Computed values

An O atom (neighbours Ga at 1.83 Å (which has 5 O), Ga at 1.99 Å (6 O), In at 2.14 Å (5 O), In at 2.36 Å (5 O); 2.85 Å from the defect) at an O vacancy (charge 0; the missing O was bonded to 4 In; nearest metals In at 1.7 Å, In at 2.3 Å, In at 2.6 Å, In at 2.7 Å and Ga at 2.9 Å) in non-crystalline In-Ga oxide of metal composition In:Ga = 3:1 was studied in LAK with a full core hole on r2SCAN geometries (remark: such values missed their lab check; a learned potential made the glass; it may ionize in a larger cell), where its ΔE_onset (O K-edge XAS, relative to the same atom without the defect) equals -0.49 eV and its E_centroid(with defect) − E_centroid(without defect) for the same atom's O K-edge absorption equals -0.12 eV. Within harmonic transition-state theory on RPBE//rev-vdW-DF2, the reaction Ru(CH3)Cp(CO)2* → Ru(CH3)(CO)2* + (Cp)* on Ru(0001) precovered with 10.1 O per nm² (1.59 nm² cell) (remark: DFT didn't follow the whole path; may be too fast, as any rise to the separated fragments isn't counted) is found to have a log10(sr) at 300 °C, with sr the reactive sticking coefficient without blocking by the layer of -31.0. Within r2SCAN+rVV10//rev-vdW-DF2, the reaction SiHCl3* → SiHCl2* + Cl* on Ni-terminated δ-Ni2Si(100) (axes b < a < c) precovered with 13.4 Si per nm² (1.05 nm² cell) (remark: the same calculation in rev-vdW-DF2 missed its lab check on clean surfaces' barriers) is found to have an activation energy (Ea) relative to the adsorbed reactant state of 0.52 eV and a TS energy vs. gas-phase reactant of 0.04 eV. a single aluminum adatom on tantalum (110) subjected to 1.5% in-plane biaxial compression was studied in transition-state theory on RPBE with r2SCAN+rVV10's prefactor (remark: not checked against measurements), where its single-path hopping rate in the most favorable direction at 25 °C equals 2.6e+07 s⁻¹, its single-path hopping rate in the most favorable direction at 100 °C equals 3e+08 s⁻¹, its single-path hopping rate in the most favorable direction at 250 °C equals 4.8e+09 s⁻¹ and its single-path hopping rate in the most favorable direction at 400 °C equals 2.3e+10 s⁻¹. Within RPBE//rev-vdW-DF2, the decomposition of *HCOOH to *HCO and *OH on (CH3)3CN-modified Mo(321) ((CH3)3CN coverage 3.0 nm⁻²) (slab cell with a surface area of 1.67 nm²) (remark: the layer has a lower arrangement that the search missed; counts from the reactant's rearranged layer; the top may be too high, as its layer is in a higher form than the reactant's; the search may have missed a lower arrangement of the layer; the clean surface's cell may differ in width) is found to have a ΔEa,app (covered − clean), with gas-phase reference states of 0.93 eV. Within HSE06, a substitutional Sn impurity at the Ga site neighboring a substitutional Li impurity at the Zn site in monoclinic InGaZnO4 (space group P2/m, no. 10) (cation-ordered structure, total magnetic moment 1 μB for q = +1 and 0 μB for q = 0) (remark: the carrier changes its orbital on the way; from an extrapolated curve; such barriers missed their lab check, and real ones can be far lower) is found to have a Marcus barrier for electron capture in charge state +1 of 0.72 eV, a classical hole trapping barrier from configuration-coordinate potential energy curves, defect charge 0 before capture of 0.15 eV and an activation barrier for capture of a hole at charge 0, Marcus model of 0.17 eV. iron-doped wurtzite GaN (4.17% of cation sites) (0 GPa, Ga46Fe2N48 quasirandom supercell, single configuration) was studied in LDA (remark: not checked against measurements), where its thickness coupling coefficient kt² equals 1.6 %. Within r2SCAN+rVV10, the reaction N-H* + SiH2(NMe2)2 → N-SiH2(NMe2)* + HNMe2 (first ligand exchange) on β-Si3N4(0001) with respective NH2 and NH surface densities of 6.0 and 6.0 nm⁻² (A_cell = 1.50 nm²) (remark: this method missed its lab check on barriers; a higher saddle may lie on the way) is found to have an Ea (from the adsorbed state) of 1.15 eV, a barrier height measured from the separated reactants of 0.60 eV, a reverse activation energy relative to the adsorbed products of 1.20 eV and an effective barrier with desorption included (largest climb from any state to a later one along the reaction path) of 1.15 eV. Within r2SCAN, a substitutional Zr impurity at the Al site neighboring a substitutional Zr impurity at the Al site in alpha-Al2O3 (lowest-energy structure taken separately for each charge) (remark: not checked against measurements) is found to have an Ω_rel for q = +1 with EF at the valence-band maximum of 22.5 Å^3 and a relaxation volume for q = +1, EF at the CBM of 30.4 Å^3. Within RPBE-D3(0) on r2SCAN+rVV10 geometries, one H2S molecule on a suspended h-BN monolayer with an H-passivated 13-atom hole (three rings sharing one B), one H on each of its 9 rim atoms (remark: r2SCAN+rVV10 missed its lab check on the few such cases measured) is found to have a physisorption binding energy Eb (negative for a bound state) of -0.340 eV. An O atom (neighbours Ga at 1.81 Å (which has 4 O), Zn at 1.90 Å (4 O), Zn at 1.99 Å (4 O)) in non-crystalline Ga-Zn oxide of metal composition Ga:Zn = 1:1 (pristine, quenched model 6, 1 eV broadening, energies calibrated against the measured ZnO peak) was studied in LAK with a full core hole on r2SCAN geometries (remark: not checked against measurements; a learned potential made the glass), where its X-ray absorption cross-section σ at O K-edge peak 1 of 2 equals 1.31 Mb and its σ_peak (O K-edge, 2nd of 2 peaks) equals 0.46 Mb. Within ωB97M-V/SMD//B3LYP-D4, the aqueous cleavage of the Si-N bond of Si(NH2)F2-NHSiH3 (a cluster model of silicon nitride) by H3PO4 with H3O⁺ (3 further explicit waters, etchant at 1 mol/L, its parts already together, associative path) (remark: this method missed its lab check; probably overstates the barrier, as another protonated group would leave first; ωB97M-V's Si-N barriers are far below those from measured etch rates) is found to have a gas-phase electronic contribution to the activation free energy at 25 °C of 63.3 kJ mol⁻¹, a solvation part of ΔG_act (continuum model, T = 25 °C) of 5.2 kJ mol⁻¹, a vibrational zero-point term in the activation Gibbs energy at T = 25 °C of -10.1 kJ mol⁻¹, a finite-temperature enthalpy correction to the Gibbs free energy barrier (without ZPVE) at 25 °C of 1.5 kJ mol⁻¹ and a −TΔ‡S (25 °C) of -5.5 kJ mol⁻¹. Within HISS, near-interface V_O, amorphous Al2O3 on 1L MoS2 (1.5 Å into the amorphous Al2O3 from interface 1, total charge +2, reaction: H in the O vacancy + H on a nearby anion → the vacancy + H2) (remark: one path at one site in one model; may include a change elsewhere in the stack; not checked against measurements) is found to have a forward reaction barrier of 1.61 eV. SiH2(NEt2)2 adsorbed on Si(111), with one Cl on each top Si atom (coverage 0.65 per nm², intact) was studied in rev-vdW-DF2//r2SCAN+rVV10 (remark: not checked against measurements; the gap nearly closes, so it's sensitive to the cell and method), where its E_ads (negative for stable adsorption) equals -0.52 eV. Within r2SCAN, interstitial H near the interface of nitrided SiO2 on Si(110) (9.4 Å deep in the Si from interface 1, bonds to 2 Si at charge +1 vs. 1 Si at charge -1) (remark: one site in one model; a metastable level in HSE06; the same calculation in HSE06 missed its lab check) is found to have a defect level (+1/0) above EV of silicon of 0.61 eV. gaseous ZnCl(iPr-amd) (name: chloro(N,N'-diisopropylacetamidinato)zinc) was studied in G0W0@ωB97X-D3(BJ)//ωB97X-D3(BJ), where its BE of occupied level 1 (levels counted from the highest, degeneracies grouped) equals 8.1 eV. the gas-phase protolysis Ni(dmap)2 + N2H4 → Ni(NH2NH)(dmap) + Hdmap (Hdmap: 1-dimethylamino-2-propanol, dmap: 1-dimethylamino-2-propoxide) was studied in ωB97M-V//ωB97X-D3(BJ) (remark: this method missed its lab check on activation energies; the saddle lies below the separated products; spin-contaminated; part of the path wasn't followed, so the barrier may be higher), where its enthalpic barrier at 298 K from infinitely separated reactants along the singlet reaction path equals 60.7 kJ mol⁻¹. a C vacancy near the interface of Al2O3 on the (0001) face of 4H-SiC (in 4H-SiC at a depth of 4.0 Å from its Si-face (0001) interface with Al2O3 (no. 1), 4 Si in the site's first shell) was studied in HSE06 (remark: one site in one model), where its net spin magnetic moment in charge state +2 equals 0.00 μB and its d(Si–Si), shortest across the vacancy in the +2 charge state equals 3.26 Å. Ni(iPr-dad)2 adsorbed on Al/Ni-terminated NiAl(110) precovered with 1.8 CH3CH(CH2)CH3 per nm² (1.64 nm² cell, iPr-dad: 1,4-diisopropyl-1,4-diazabutadiene) was studied in rev-vdW-DF2, where its q_Bader(ads) equals 0.11 e, its ΔΦ_ads equals -0.66 eV and its highest-frequency harmonic mode of the adsorbate equals 3097 cm⁻¹. Within ωB97M-V/SMD//B3LYP-D4, aqueous Ti–N bond cleavage by H2O2 (O–O bond intact) in the Ti(OH)3-NH2 cluster model of an oxidized titanium nitride surface (3 added explicit waters, c(etchant) = 1 mol/L, via initial addition of the new group to the metal) (remark: this method missed its lab check; the change with temperature is unreliable; the metal has fewer neighbors than in many solids, so may react far more easily than its film; the metal may hold too few waters; ωB97M-V's barriers on metals are below measured ones) is found to have a Gibbs free energy of activation ΔG‡ at 80 °C for the greatest climb from the reactants or any previously reached minimum of 40.8 kJ mol⁻¹ and a lg(k/s⁻¹) per bond from Eyring theory at 80 °C and c(etchant) = 1 mol/L of 6.8. Ni(100) (FM state) with As on one Ni site 1.7 Å deep was studied in r2SCAN+rVV10 on rescaled rev-vdW-DF2 geometries (remark: the same calculation in rev-vdW-DF2 missed its lab check on pure metals), where its E_f(As_Ni) vs. AsH3(g) − 3/2 H2(g) and FM solid Ni equals -0.90 eV and its energy of the impurity at this site relative to the same kind of site 5.2 Å deep (negative means more stable here) equals 0.19 eV. Within HSE06, substitutional S neighboring substitutional Al in cubic C (space group Fd-3m, no. 227) (lowest-energy structure taken separately for each charge) is found to have an Ω_rel for q = -1 with EF at the valence-band maximum of 18.7 Å^3, a relaxation volume for q = -1, EF at the CBM of 17.9 Å^3, a minimum dE_f/dε over defect orientations for biaxial tensile strain in the (001) plane, q = -1, EF at the VBM of -1244 meV/%, an upper bound over defect orientations of the formation energy change per unit tensile biaxial strain in the (001) plane, charge -1, Fermi level at VBM of -830 meV/%, a strain derivative of the defect formation energy for uniaxial stress along [110] (tensile strain positive), charge state -1, EF at the VBM, minimum over defect orientations of -916 meV/% and a max. dE_f/dε over orientations (uniaxial stress ∥ [110], tensile ε > 0, q = -1, EF = E_VBM) of -315 meV/%. A substitutional Gd impurity at the Al site in monoclinic GaAl7N8 (space group Cm, no. 8) (atomically ordered alloy, substitution at the 2a Wyckoff site, 4 neighbouring N atoms, average site–N distance 1.90 Å) was studied in r2SCAN with HSE06 band edges + a polaron self-interaction correction, where its zero-phonon line for electron capture in charge state +1 equals 4.74 eV, its relaxation energy for electron capture in charge state +1 equals 0.65 eV, its mean phonon energy of the q → q − 1 electron-capture transition with q = +1 equals 71 meV, its lower limit on the Huang–Rhys factor for electron capture by a center of charge +1 equals 9.1, its classical activation energy for non-radiative electron capture by a centre of charge +1 equals 6.45 eV and its emission linewidth at 300 K for electron capture by the +1 charge state equals 0.54 eV. Within r2SCAN, an O atom (neighbours Ga at 1.84 Å (which has 3 O), In at 2.15 Å (6 O), In at 2.16 Å (5 O); 2.44 Å from the defect) at an O vacancy holding one H (charge -1; as H on metal; the missing O was bonded to 2 In and 1 Ga; nearest metals Ga at 1.5 Å, In at 1.8 Å, In at 2.3 Å, Ga at 3.0 Å and Ga at 3.3 Å) in non-crystalline In-Ga oxide of metal composition In:Ga = 1:1 (remark: such values missed their lab check; a learned potential made the glass; it may ionize in a larger cell; metals trap two of the electrons, and in HSE06 such forms are almost never as stable as charge +1; the sign means little, as η is near 1) is found to have a nuclear quadrupole coupling constant C_Q of ¹⁷O of 4.33 MHz and an asymmetry parameter η of the electric field gradient tensor of 0.93. Within r2SCAN, an In atom (bonded to 4 O; to 5 O without the defect; 1.81 Å from the defect) at an O vacancy (charge 0; the missing O was bonded to 2 In and 1 Zn; nearest metals Zn at 1.6 Å, In at 1.7 Å, In at 1.8 Å, In at 3.3 Å and Zn at 3.6 Å) in amorphous In-Zn oxide (In:Zn = 1:2) (remark: such values missed their lab check, which had only other elements; a learned potential made the glass) is found to have a QCC C_Q for In-115 of -109 MHz and an asymmetry parameter η of the electric field gradient tensor of 0.74. Within HSE06 on r2SCAN geometries, an O atom (bonded to 1 In, 1 Ga and 1 Zn; 2.79 Å from the defect) at an O vacancy holding one H (charge +1; as H on metal; the missing O was bonded to 1 Ga and 3 Zn; nearest metals Ga at 1.8 Å, Zn at 2.1 Å, Zn at 2.4 Å, Zn at 2.5 Å and In at 3.2 Å) in amorphous mixed oxide of indium, gallium and zinc in the atomic proportions 3:2:1 (remark: such values missed their lab check; a learned potential made the glass) is found to have a nuclear quadrupole coupling constant C_Q of ¹⁷O of 3.89 MHz. Within r2SCAN+rVV10, the etch step (*O)HfF3 + H2O(g) → *OH + HfF3(OH)(g) (H2O breaking the last Hf-O back bond; once the site has reacted with 2 HF; Hf in place of the reacting Si atom; the site also has a dative bond to *OH) on α-cristobalite SiO2(101) surface with 4.9 single silanols/nm² (A_cell = 1.63 nm²) (remark: not checked against measurements; the reference surface relaxed to a lower form) is found to have an E_ads of the reactant (negative if bound) of -0.93 eV, an E(separated products) − E(separated reactants) of 1.47 eV and a ΔEr for the most favorable site identified (isolated reactants → isolated products) of 1.33 eV. A Ga atom (bonded to 4 O; 3.87 Å from the defect) at an O vacancy (charge 0; the missing O was bonded to 3 Ga; nearest metals Ga at 1.5 Å, Ga at 1.6 Å, Ga at 2.8 Å, Ga at 3.1 Å and Ga at 3.7 Å) in non-crystalline Ga-Zn oxide of metal composition Ga:Zn = 5:1 was studied in r2SCAN (remark: not checked against measurements; a learned potential made the glass; with the core hole its sign may differ), where its initial-state Ga 1s core-level binding energy shift relative to the Ga average in the defect-free film equals 0.33 eV and its change in the atom's initial-state Ga 1s binding energy on introducing the defect equals 0.16 eV. Within r2SCAN, a substitutional Ce impurity at the Zr site in zircon-type ZrSiO4 is found to have an unpaired electron number in the q = 0 state of 0.0, an unpaired electron number in the q = -1 state of 1 and a local magnetic moment on the Ce atom in charge state -1, within its PAW sphere of 0.92 μB. Within harmonic transition-state theory on rev-vdW-DF2, the reaction Si2H6* → SiH3SiH2* + H* on Si-terminated PtSi(011) (axes b < a < c) precovered with 4.4 PF3 per nm² (1.58 nm² cell) (remark: this method missed its lab check on clean surfaces' barriers; the layer has a lower arrangement that the search missed; the barrier may be too high, as the path starts above the reactants' lowest state; counts from the reactant's rearranged layer; the top may be too high, as its layer is in a higher form than the reactant's; the search may have missed a lower arrangement of the layer) is found to have a log10(sr) at 300 °C, with sr the reactive sticking coefficient without blocking by the layer of -13.8. Within HSE06 ΔSCF, an O atom (bonded to 4 Hf at 2.02 to 2.19 Å; 1.9 Å from the defect's centre; 1.6 Å into the amorphous HfO2 from the interface) at an O vacancy (charge +2; 0.5 Å into the amorphous HfO2 from the interface) in a stack of amorphous HfO2 on amorphous Al2O3 (remark: atoms' shifts narrowly missed their lab check; one small model of the interface; includes a wider rearrangement of the stack; atoms move off their sites) is found to have a core-level shift (CLS) of O 1s from its mean binding energy inside the pristine (defect-free) amorphous HfO2 of 1.23 eV. Si in an interstitial position in triclinic Ge4SeS3 (space group P-1, no. 2) (chemically ordered alloy) was studied in DD-RSH-CAM (remark: a lower state may be missing; this method missed its lab check), where its E(+2/0) - E_VBM equals 0.82 eV, its E_CBM - E(+2/0) equals 0.75 eV, its E(0/-2) - E_VBM equals 0.83 eV and its E_CBM - E(0/-2) equals 0.75 eV.